Computed values

interstitial O in amorphous InGaZnO₄ (cooling rate of 270 × 10¹² K/s), charge -1, with O bonded to Zn at 1.94 Å, Zn at 2.02 Å, In at 2.19 Å, Zn at 2.21 Å by DFT-r2SCAN (remark: a learned potential made the glass) → Bader charge of that O -1.10 e
gas-phase reaction e + SnCl₃(OSiH₃) → SnCl₂(OSiH₃) + Cl⁺ + 2e by r2SCAN-D4//ωB97X-D3(BJ) (remark: not checked against measurements) → thermochemical threshold energy at 0 K 16.53 eV
gas-phase dissociative electron attachment e⁻ + i-C3F7CN → i-C3F7⁻ + CN, parent molecule: heptafluoroisobutyronitrile by ωB97M-V//ωB97X-D3(BJ) (remark: not checked against measurements) → thermochemical threshold energy at 0 K 2.33 eV
gas-phase electron–SiH₂FBr collision process yielding the SiH₂F⁺ fragment ion, a neutral Br atom and 2 free electrons by B2GP-PLYP-D3(BJ)//ωB97X-D3(BJ) (remark: not checked against measurements) → thermochemical threshold energy at 0 K 12.10 eV
Mo in Im-3m, Cu solute atom at the (110) surface, non-reconstructed (5 4 -1) slab, steps ∥ [1-11], 11.5 Å terraces, 8.1 Å of step per Cu atom, E = 0 for Cu occupying a first-layer Mo lattice site at the terrace center by DFT-PBEsol (remark: not checked against measurements) → site energy (in place of a step-edge Mo atom) -0.32 eV, site energy (in place of a top-layer Mo atom at the step's foot) 0.62 eV, site energy (attached to the step as an adatom, with the extra Mo atom at the bulk's energy) -0.28 eV, site energy (as an adatom on the terrace, with the extra Mo atom at the bulk's energy) 0.30 eV
gas-phase electron–ZnHCl collision process yielding the ZnH⁺ fragment ion, a neutral Cl atom and 2 free electrons by CCSD(T)//ωB97X-D3(BJ) (remark: not checked against measurements) → thermochemical threshold energy at 0 K 12.51 eV
gas-phase reaction Al(hmds)3 → Al(hmds)2 + hmds, hmds: bis(trimethylsilyl)amido by ωB97M(2)//PBE0-D3(BJ) (remark: not checked against measurements) → bond dissociation enthalpy at 298 K 473.6 kJ/mol
gas-phase reaction Hf(CH3O)3Cp + SiH3OH → Hf(OSiH3)(CH3O)2Cp + CH3OH, second reactant: a molecular model of a lone silanol, in its smallest model; surface modeled: silica by ωB97M-V//ωB97X-D3(BJ) (remark: not checked against measurements) → reaction enthalpy at 298 K -25.2 kJ/mol, Gibbs energy of reaction at 100 °C and 1 bar -22.2 kJ/mol, Gibbs energy of reaction at 200 °C and 1 bar -21.2 kJ/mol, Gibbs energy of reaction at 300 °C and 1 bar -20.2 kJ/mol, Gibbs energy of reaction at 400 °C and 1 bar -19.1 kJ/mol
the gas-phase dissociation PH2(OiPr) → PH2 + OiPr by PBE0-D3(BJ)//ωB97X-D3(BJ) (remark: not checked against measurements) → bond dissociation energy at 0 K 3.22 eV
HfAl in Cmcm, vacancies created by randomly removing Hf atoms, 6.2 defects per 100 lattice sites, i.e. 12% of the Hf sublattice by DFT-PBEsol → density 8.36 g/cm³, volume change from the perfect crystal with as many sites (uncertain by 0.5 points or more) -1.6 %
zinc- and zirconium-codoped wurtzite AlN, with 12.5% and 12.5% of cation sites occupied, respectively, fully relaxed, single Al₃₆Zn₆Zr₆N₄₈ SQS by DFT-r2SCAN → longitudinal sound speed along c at open circuit 8.81 km/s
fluorine-doped silicate glass (SiOF) with 7 at% F (Si₃₆F₈O₆₈ supercell), one H2O molecule, guest stationary in the most stable position of one cell, its centre 2.85 Å from the nearest atom of the empty glass, nearest guest–host pair H–F at 1.93 Å by r2SCAN+rVV10 (remark: the glass is a bond-switching model) → harmonic wavenumber of the guest with the glass held still (highest mode) 3840 cm-1, harmonic wavenumber of the guest with the glass held still (2nd highest mode) 3740 cm-1, harmonic wavenumber of the guest with the glass held still (3rd highest mode) 1620 cm-1, harmonic wavenumber of the guest with the glass held still (4th highest mode) 380 cm-1, harmonic wavenumber of the guest with the glass held still (5th highest mode) 350 cm-1, harmonic wavenumber of the guest with the glass held still (6th highest mode) 280 cm-1
neutral Se atom interacting with a neutral Pd atom in vacuum, lowest unrestricted SCF solution located by scalar-relativistic r2SCAN → expectation value of S² (0.3 Å apart) 1.00, expectation value of S² (0.4 Å apart) 2.00, expectation value of S² (0.45 Å apart) 0.00, expectation value of S² (0.5 Å apart) 0.00, expectation value of S² (0.6 Å apart) 0.00, expectation value of S² (0.7 Å apart) 0.00
single Co adatom at an A step (with a square microfacet) of Al(111) by r2SCAN+rVV10 (remark: this method missed its lab check on barriers; the adatom is metastable, as it's lower once it enters or rearranges the surface) → hopping barrier on the upper terrace 0.135 eV, hopping barrier along the step's foot 0.807 eV, barrier for descending the step by a hop, from its upper edge 0.587 eV, Ehrlich-Schwoebel barrier by a hop (descent saddle less terrace saddle) 0.452 eV, barrier for descending the step by exchange, from its upper edge 0.183 eV, Ehrlich-Schwoebel barrier by exchange (descent saddle less terrace saddle) 0.047 eV
amorphous multicomponent oxide with In, Ga and Zn cations in a mole ratio of 2:2:1, O atom (of a hydroxyl; neighbours Ga at 1.99 Å (which has 4 O), In at 2.24 Å (6 O), In at 2.25 Å (6 O); H at 0.988 Å; 0.99 Å from the defect) at interstitial H (charge +1; as a hydroxyl; nearest metals In at 2.6 Å, Ga at 2.6 Å, In at 2.7 Å, Ga at 2.7 Å and Ga at 3.0 Å), broadening of 1 eV, energy axis shifted so the ZnO peak matches experiment by r2SCAN with half a core hole (remark: not checked against measurements; a learned potential made the glass) → peak cross-section of the O K-edge absorption (1st of 3 peaks) 0.97 Mb, peak cross-section of the O K-edge absorption (2nd of 3 peaks) 1.31 Mb, peak cross-section of the O K-edge absorption (3rd of 3 peaks) 1.35 Mb
gaseous Nb(NH2)3⁻, quartet, anion of: triamidoniobium by r2SCAN-D4//ωB97X-D3(BJ) (remark: a ground state's spin is unsure) → electronic energy of the doublet relative to the quartet 0.02 eV
neutral Ge atom interacting with a neutral Bi atom in vacuum, lowest state found, referenced to the free atoms by scalar-relativistic PBE0 (remark: not checked against measurements) → interaction energy (0.35 Å apart) 9165.4 eV, interaction energy (0.4 Å apart) 6334.7 eV, interaction energy (0.45 Å apart) 4481.7 eV, interaction energy (0.5 Å apart) 3199.0 eV, interaction energy (0.6 Å apart) 1706.1 eV, interaction energy (0.7 Å apart) 983.2 eV
N overlayer of adatoms on Si-terminated Mo₅Si₃(110), 1.01 nm² of surface per periodic cell by rev-vdW-DF2 (remark: the surface itself rearranges; lies above a mixture of thinner and denser layers in rev-vdW-DF2) → work function (16.9 per nm²) 5.57 eV, mean Bader charge per adsorbate (16.9 per nm²) -1.84 e
pristine TiN(100), Mo(C6H6)2 adsorbed on a full inhibitor layer of butanethiol (bound by BuSH → C4H9S* + ½ H2; 5.6 per nm²), less one molecule per cell,, cell footprint 1.78 nm² by r2SCAN+rVV10 (remark: not checked against measurements; a structure isn't fully relaxed; the reference layer relaxed to a lower form) → molecular adsorption energy (negative if bound) -0.60 eV
amorphous SiO2 with 4.1 OH per nm², etch step (*O)3SiF + H2O(g) → (*O)2SiF(OH) + *OH (H2O breaking the Si-O back bond), at a site where one Si atom starts bonded to F at 1.59, O at 1.60, O at 1.63, O at 1.63 Å, 1.45 nm² cell by r2SCAN+rVV10 (remark: one patch of a glass that a learned potential made; one site of one small amorphous model; the reference surface relaxed to a lower form; the surface is metastable, as it has a lower form) → Bader charge of the reacting Si atom at the transition state 3.33 e, Bader charge of the reacting H atom at the transition state 0.66 e
Σ87 (11 -7 2)[11-2] symmetric tilt grain boundary in bcc W by DFT-PBEsol (remark: not checked against measurements) → work of separation 5.11 J/m²
CH₃NH* → CH₃N* + H* step on the Si-terminated IrSi(011) slab (axes b < a < c) by rev-vdW-DF2 → N-H distance in the transition state (breaking bond) 1.55 Å, magnitude of the transition state's imaginary frequency (rigid slab) 1022 cm-1, net Bader charge on the adsorbate in the transition state -0.79 e, zero-point correction to the forward barrier -0.18 eV
the reaction SiHF3* → SiHF2* + F* on Ru/Si-terminated CsCl-type RuSi(110) by rev-vdW-DF2 (remark: this method missed its lab check; a pose with a barely broken bond is lower; the barrier may be too low, as DFT didn't follow the whole path; it probably has a faster way to split; DFT didn't follow the whole path) → activation barrier from the adsorbed reactant 0.96 eV
ordered Hf₀.₅Zr₀.₅O₂ in Cmmm, Au_Hf by r2SCAN with HSE06 band edges → zero phonon line (hole capture at charge -2) 2.76 eV, relaxation energy (hole capture at charge -2) 1.00 eV, mean phonon energy (hole capture at charge -2) 66 meV, lower bound on the Huang Rhys factor (hole capture at charge -2) 15.2, classical barrier to nonradiative capture (hole capture at charge -2) 0.76 eV, emission width at 300 K (hole capture at charge -2) 0.66 eV
substitutional Cu at the Ir site 4.4 Å below the Al/Ir-terminated IrAl(110) surface by rev-vdW-DF2 → height of Cu above the clean surface's top atoms -4.39 Å, displacement of Cu from the lattice site 0.04 Å, distance from Cu to the nearest Al 2.59 Å, distance from Cu to the nearest Ir 2.94 Å, Bader charge of Cu -0.56 e, largest displacement of a host atom 0.03 Å
perovskite SrTiO₃ with 1 Mg and 2 Ta both substituting for Ti per 8 formula units, most stable configuration found, fully relaxed, P1 symmetry, pseudocubic a ≤ b ≤ c by PBEsol on r2SCAN+rVV10 geometries (remark: this method missed its lab check; its symmetry isn't settled) → optical permittivity along a 5.56, optical permittivity along b 5.56, optical permittivity along c 5.43
Ta(CH₃)_ads → Ta_ads + CH₃_ads step on the Al-terminated Al₃Ta(110) surface by optB88-vdW//rev-vdW-DF2 (remark: this method puts whole depositions too far uphill) → reaction energy (each species adsorbed separately) 0.43 eV
monoclinic HfO2 in P21/c, C on O's site next to Sr on Hf's site, charge -1, at a 3-fold site of O, C1 symmetry by RPBE at r2SCAN's lattice → bond length C-O (at the defect) 1.476 Å
clean (0001) facet of Ru, tetrakis(dimethylamido)hafnium adsorbed on a full inhibitor layer of chlorotrimethylsilane (bound by SiMe3Cl → SiC3H8Cl* + ½ H2; 1.9 per nm²), less one molecule per cell,, cell footprint 1.57 nm² by transition-state theory on rev-vdW-DF2//r2SCAN+rVV10 (remark: not checked against measurements; the inhibitors move aside, over an unknown barrier; the reference layer relaxed to a lower form; with estimated vibrations) → Arrhenius activation energy of molecular desorption (250 °C) 1.70 eV, log10 of the rate constant of molecular desorption in s⁻¹ (150 °C) 3.3, log10 of the rate constant of molecular desorption in s⁻¹ (250 °C) 7.2, log10 of the rate constant of molecular desorption in s⁻¹ (350 °C) 9.8
amorphous Si₂N₂O (1.7 NH₂/nm², 3.4 OH/nm², 3.4 NH/nm²), reaction N-H* + SiHCl3 → N-SiHCl2* + HCl, A = 1.18 nm², P = 10 Pa by transition-state theory on r2SCAN+rVV10 (remark: this method missed its lab check on sticking probabilities; includes a surface proton's move; its edge-sharing tetrahedra may be unusually reactive; one patch of a glass that a learned potential made; the slab has a lower form; with estimated vibrations) → log10 of the prefactor of the reaction from the adsorbed state in s⁻¹ (250 °C) 13.6, log10 of the rate constant of the reaction from the adsorbed state in s⁻¹ (250 °C) 8.6
gas-phase dissociative ionization e⁻ + In(MeCp)Me → In(MeCp)⁺ + CH3 + 2 e⁻ by ωB97M-V//ωB97X-D3(BJ) (remark: not checked against measurements; a structure keeps a stray imaginary mode) → thermochemical threshold energy at 0 K 7.75 eV
Si in Fd-3m, Al_Si at the (111) intrinsic stacking fault, q = -1 by r2SCAN (VASP) (remark: not checked against measurements) → segregation energy (on the site nearest the fault plane, negative if bound) -0.053 eV